| compound | symmetry | system | method | remark | result |
|---|---|---|---|---|---|
| a-In-Zn-O (cation ratio In:Zn = 1:3) | - | O atom (of a hydroxyl; neighbours Zn at 1.98 Å (which has 4 O), Zn at 2.05 Å (4 O), Zn at 2.21 Å (4 O); H at 0.969 Å; 0.97 Å from the defect) at interstitial H (charge +1; as a hydroxyl; nearest metals Zn at 2.4 Å, Zn at 2.4 Å, Zn at 2.5 Å, Zn at 2.9 Å and Zn at 2.9 Å) | HSE06 on r2SCAN geometries | such values missed their lab check; a learned potential made the glass | quadrupole coupling C_Q of ¹⁷O -6.03 MHz; field-gradient asymmetry η 0.67 |
| substrate-free film of 6 cation layers cut parallel to (101̄0) from a wurtzite-type ZnO crystal (P63mc) | - | 2×1 slab model with a 34 Å² cross section, 2 NH₃ added to each of its two faces | r2SCAN+rVV10 | not checked against measurements | polar displacement in the film's middle as a share of the bulk's (along the bulk's direction) 100 %; polar displacement of the cations relative to the anions in the film's middle (in-plane magnitude) 0.624 Å; polar displacement of the cations relative to the anions in the film's middle (out-of-plane magnitude) 0.001 Å |
| the gas-phase dissociation InH2(OH)⁺ → InH2 + OH⁺ | - | - | ωB97M-V//ωB97X-D3(BJ) | not checked against measurements | dissociation energy at 0 K 7.14 eV |
| a-SiO₂ with a surface OH coverage of 4.1 per nm² | - | reaction CHO2* + H2 → HCOOH + H* at a full inhibitor layer of HCOOH (bound by HCOOH + OH* → CHO2* + H2O; 4.1 per nm²), in-plane cell area 1.45 nm² | r2SCAN+rVV10 | one patch of a glass that a learned potential made; the slab has a lower form | length of the new H-Si bond in the product 1.46 Å |
| an isolated pair of neutral Mg and Bi atoms | - | lowest electronic state found, spin-unrestricted | scalar-relativistic r2SCAN | - | expectation value of S² (1.2 Å apart) 0.77; expectation value of S² (1.3 Å apart) 0.77; expectation value of S² (1.4 Å apart) 0.77; expectation value of S² (1.5 Å apart) 0.77; expectation value of S² (1.6 Å apart) 0.77; expectation value of S² (1.8 Å apart) 0.78 |
| silicon (100) surface, 2×1 dimer reconstruction, with one hydrogen atom on each dimer atom | - | acetylacetone (enol) adsorbed, in-plane cell area 1.18 nm² | r2SCAN+rVV10 | - | shortest distance from the molecule's O to the surface's Si 3.26 Å |
| Ga₂O₃ in the amorphous phase | - | Ga atom (bonded to 4 O; 3.35 Å from the defect) at interstitial H (charge +1; as a hydroxyl; nearest metals Ga at 2.5 Å, Ga at 2.6 Å, Ga at 2.9 Å, Ga at 3.0 Å and Ga at 3.3 Å) | r²SCAN | such values missed their lab check; a learned potential made the glass | quadrupole coupling C_Q of ⁷¹Ga -16.2 MHz; field-gradient asymmetry η 0.41 |
| CH₃C(O)₂CHC(C)O* dissociation into CH₃C(CH)(O)O* and CCO* on Ru(101̄1) | - | - | RPBE//rev-vdW-DF2 | - | activation barrier from the adsorbed reactant 0.95 eV |
| the gas-phase dissociation IrOBr4⁺ (rearranged) → IrOBr3 + Br⁺ | - | - | ωB97M-V//ωB97X-D3(BJ) | not checked against measurements | dissociation energy at 0 K 3.29 eV |
| monoclinic Hf₀.₅Zr₀.₅O₂, space group P21/c, doped with calcium (3.12% of cation sites) and containing 1.56% compensating oxygen vacancies | - | -3% biaxial strain relative to the polar phase's (001) plane, lowest-energy orientation for this phase, one Zr₁₆Hf₁₅CaO₆₃ SQS cell | HSE06 on r2SCAN+rVV10 geometries | not checked against measurements | highest filled level relative to the polar Pca21 film's (aligned at the anions) -0.10 eV; lowest empty level relative to the polar Pca21 film's (aligned at the anions) 0.00 eV |
| gaseous GaF2(NH2) | - | name: amidodifluorogallium | ωB97X-D3(BJ) | - | Ga-F distance (center to ligand) 1.744 Å; Ga-N distance 1.787 Å; F-Ga-F angle 115 degrees; smallest F-Ga-N angle 122 degrees; largest F-Ga-N angle 123 degrees |
| an adlayer of CH3C on Al/Co-terminated CoAl(110) | - | 0.91 nm² cell | optB88-vdW//rev-vdW-DF2 | not checked against measurements; the program warned about an electronic state | mean formation energy per adsorbate (5.5 per nm², against CH4(g) and H2(g)) 1.37 eV; mean formation energy per adsorbate (6.6 per nm², against CH4(g) and H2(g)) 1.46 eV; mean formation energy per adsorbate (7.7 per nm², against CH4(g) and H2(g)) 1.63 eV; mean formation energy per adsorbate (8.8 per nm², against CH4(g) and H2(g)) 1.77 eV |
| gas-phase reaction Co(CO)2(NO)(NH3) → Co(CO)(NO)(NH3) + CO | - | - | a collision-limit estimate on r2SCAN-D4//PBE0-D3(BJ) | not checked against measurements; the functionals disagree widely; the program warned about an electronic state | log10 of an upper bound on the high-pressure rate constant in s⁻¹ (200 °C) -0.4; log10 of an upper bound on the high-pressure rate constant in s⁻¹ (300 °C) 2.8; log10 of an upper bound on the high-pressure rate constant in s⁻¹ (400 °C) 5.1 |
| amorphous In-Ga-Zn oxide (In:Ga:Zn = 3:1:1) | - | In atom (neighbours O at 2.10, 2.12, 2.28 and 2.30 Å; nearest metal Ga at 3.22 Å; 2.1 Å from the defect) with the most spin in its sphere at an O vacancy (charge +1; the missing O was bonded to 4 In; nearest metals In at 2.1 Å, In at 2.2 Å, In at 2.6 Å, In at 2.6 Å and In at 3.7 Å) | r²SCAN | a learned potential made the glass; the structure isn't a minimum in HSE06; it may ionize in a larger cell; this form is never the stable one in HSE06 | net s spin on the atom (in its PAW sphere) 0.078 electrons; net p spin on the atom (in its PAW sphere) 0.044 electrons; net d spin on the atom (in its PAW sphere) 0.008 electrons |
| transformation of Cl₂ plus In(OH)₂(PH₂)(H₂O) into PH₂Cl plus InCl(OH)₂(H₂O) under aqueous conditions | - | purely implicit solvation in pure water, undissociated molecules at 1 M | ωB97M-V/C-PCM//B3LYP-D4 | checked against only a few measurements | Gibbs energy of reaction at 25 °C -250.0 kJ/mol |
| elementary step CH₃C* + O* → CH₂C* + OH* on Rh(111) | - | - | harmonic transition-state theory on optB88-vdW//rev-vdW-DF2 | the same calculation in rev-vdW-DF2 missed its lab check on barriers | log10 of the forward rate constant in s⁻¹ (200 °C, per site at unit coverages) -1.7; log10 of the forward rate constant in s⁻¹ (300 °C, per site at unit coverages) 0.8; log10 of the forward rate constant in s⁻¹ (400 °C, per site at unit coverages) 2.6; log10 of the backward rate constant in s⁻¹ (300 °C, per site at unit coverages) 5.7 |
| reaction Sc(acac)* → Sc* + acac* on Sc/Si-terminated ScSi(010) (axes c < a < b) | - | acac: acetylacetonate | RPBE//rev-vdW-DF2 | this method puts whole depositions too far uphill; the program warned about an electronic state | reaction energy (each species adsorbed separately) 2.48 eV |
| pristine α-Al₂O₃(0001) | - | Ti atom (in I3Ti; bonded to 3 I, and to 3 O of the surface) of reacted TiI4 (split into I3Ti (on Al and O) and I (on Al)), surface coverage 0.73 nm⁻² | r2SCAN+rVV10 | other products may be lower | shortest bond length Ti-I 2.85 Å; longest bond length Ti-I 2.87 Å; shortest bond length Ti-O (to the surface) 1.90 Å; longest bond length Ti-O (to the surface) 1.91 Å; height above the adsorbate-free surface's top heavy atom 1.2 Å |
| Pca2₁ HfO₂ with 6.25% Al on cation sites, compensated by vacancies on 1.56% of O sites | - | uniform cation-plane-crossing switching path through Pbcm (oxygen crosses), (111) film, ε_biax = -1%, one quasirandom Hf₃₀Al₂O₆₃ cell | DFT-LDA | the same calculation in r2SCAN+rVV10 missed its lab check; real films switch at far lower fields | intrinsic coercive field from the path's steepest slope (forward) 19.7 MV/cm; intrinsic coercive field from the path's steepest slope (backward) 16.9 MV/cm |
| amorphous Si3N4 with 4.3 F and 4.3 NH per nm² | - | reaction N-H* + MoCl5 → N-MoCl4* + HCl, 1.16 nm² cell | HSE06-D3(BJ)//r2SCAN+rVV10 | not checked against measurements; its edge-sharing tetrahedra may be unusually reactive; one patch of a glass that a learned potential made; the slab has a lower form | reaction energy (from the separated reactants to the adsorbed products) -1.17 eV; reaction energy (from the separated reactants to the separated products) -0.73 eV; desorption energy of the gaseous product 0.44 eV |
| HfSiO4 | I41/amd | vacancy of Si, net spin 3 μB at charge +1 and 2 μB at charge 0 | r²SCAN | the same atoms are lower as another defect; the spin is unsure; this method missed its lab check | transition level above valence band (+1/0) 0.69 eV; transition level below conduction band (+1/0) 5.30 eV |
| clean Si(001)-2×1 with one Sb atom just underneath the site | - | reaction Si2H6(g) → Si2H5* + H* (dissociative adsorption) at the two atoms of one dimer (bare Si and bare Si), in-plane supercell area 2.36 nm² | transition-state theory on r2SCAN+rVV10 | this method missed its lab check on barriers; its electronic state is in doubt | log10 of the rate constant of crossing the barrier in s⁻¹ (from the adsorbed state, 800 °C) 10.6; log10 of the rate constant of crossing the barrier in s⁻¹ (from the adsorbed state, 1000 °C) 10.8 |
| O_i in a-In₂O₃ | - | at a site where it rests at charge 0 as a peroxide ion, with O bonded to In at 2.22 Å, In at 2.28 Å, In at 2.34 Å, and O bonded to In at 2.15 Å, In at 2.51 Å, Fermi level at the conduction band minimum, against ½O2 | DD-PBE0 | a learned potential made the glass; not checked against measurements, and a related check on crystals missed; one site in one model | formation energy (charge 0) 0.44 eV; formation energy (charge -2) -0.92 eV |
| amorphous 1:3:6 indium-gallium-zinc oxide | - | O atom (of a hydroxyl; neighbours Ga at 1.99 Å (which has 4 O), Zn at 2.03 Å (4 O), Zn at 2.15 Å (4 O); H at 0.969 Å; 0.97 Å from the defect) at interstitial H (charge +1; as a hydroxyl; nearest metals Ga at 2.4 Å, Zn at 2.4 Å, Zn at 2.6 Å, Ga at 3.2 Å and Zn at 3.4 Å) | r2SCAN ΔSCF | a learned potential made the glass; without the cell's charged background, about 0.2 eV higher per unit of positive charge | core-level O 1s binding-energy shift (relative to its element's mean in the defect-free film) 2.03 eV |
| dissociative ionization of gas-phase SiFCl by electron impact to give SiCl⁺ + F + 2e⁻ | - | - | CCSD(T)//ωB97X-D3(BJ) | not checked against measurements | thermochemical threshold energy at 0 K 13.64 eV |
| 4H-silicon carbide | P6₃mc, #186 | point defect Ag(Si), lattice site of multiplicity 2 and Wyckoff letter b, bonded to 4 C, bond lengths averaging 1.89 Å | DD-RSH-CAM | less sure for a partly filled d or f shell; a charge may not be stable | transition level above valence band (+2/+1) 0.03 eV; transition level below conduction band (+2/+1) 3.31 eV |
| gas-phase addition TS for WOCl₄ + BCl₃ → W(BCl₂O)Cl₅ | - | step 1 of 2 on the singlet surface | ωB97X-D3(BJ) | - | B-Cl distance (bond that the reaction breaks) 1.82 Å; B-Cl Mayer bond order (bond that the reaction breaks) 1.05; W-Cl distance (bond that the reaction forms) 2.78 Å; W-Cl Mayer bond order (bond that the reaction forms) 0.31; B-O distance (bond that the reaction forms) 2.12 Å; B-O Mayer bond order (bond that the reaction forms) 0.24 |
| amorphous Si₂N₂O surface with 1.7 NH₂/nm², 3.4 OH/nm² and 3.4 NH/nm² | - | etch step (*NH)2(*O)Si(OH) + HF(g) + H2O(g) → (*NH)(*O)SiF(OH) + *NH2 + H2O(g) (HF breaking the Si-N back bond, with H2O as the proton's relay), site: Si, initial bonds: O 1.62 Å, O 1.66 Å, N 1.70 Å, N 1.73 Å, bond broken: 1.73 Å, cell area: 1.18 nm² | r2SCAN+rVV10 | not checked against measurements; one patch of a glass that a learned potential made; one site of one small amorphous model; the surface is metastable, as it has a lower form | co-adsorption energy of both molecules before reaction (negative if bound) -1.45 eV; reaction energy (from the separated reactants to the separated products, at the best site found) -1.30 eV |
| Ca1 Ge2 Ni1 | Cmcm, #63 | r2SCAN-optimized geometry with lattice parameters c < a < b | r2SCAN with spin–orbit coupling + Boltzmann transport with a constant mean free path | the same calculation in r2SCAN missed its lab check; a component's sign depends on the scattering that is assumed | ordinary weak-field Hall coefficient at 295 K (negative if electron-like) (field along a) 2.54 ×10⁻¹⁰ m³/C; ordinary weak-field Hall coefficient at 295 K (negative if electron-like) (field along b) -0.835 ×10⁻¹⁰ m³/C; ordinary weak-field Hall coefficient at 295 K (negative if electron-like) (field along c) 2.13 ×10⁻¹⁰ m³/C; ordinary weak-field Hall coefficient at 295 K (negative if electron-like) (averaged over directions) 1.28 ×10⁻¹⁰ m³/C |
| Al2 Li3 | R3̄m, #166 | r²SCAN geometry | HSE06 + Boltzmann transport with a constant mean free path | the same calculation in r2SCAN missed its lab check | ordinary weak-field Hall coefficient at 295 K (negative if electron-like) (field along a) 2.42 ×10⁻¹⁰ m³/C; ordinary weak-field Hall coefficient at 295 K (negative if electron-like) (field along c) 6.88 ×10⁻¹⁰ m³/C; ordinary weak-field Hall coefficient at 295 K (negative if electron-like) (averaged over directions) 3.90 ×10⁻¹⁰ m³/C |
| polar Pca2₁ phase of ZrO₂ with 12.5 cat.% La and compensating vacancies on 3.12% of O sites, the La filling adjacent cation planes perpendicular to b in turn | - | zero stress, Zr₂₈La₄O₆₂ supercell, single domain, axis 1 ∥ long axis, axis 3 ∥ P (fluorite reference) | GGA-PBEsol | not checked against measurements; linear only in small strains | elastic constant C44 73 GPa; elastic constant C55 60 GPa; elastic constant C66 79 GPa |
| gas-phase reaction Al(CH3O)Cl2 → Al(CH3O)Cl + Cl | - | - | r2SCAN+rVV10//PBE0-D3(BJ) | not checked against measurements | reaction enthalpy at 298 K 481.2 kJ/mol |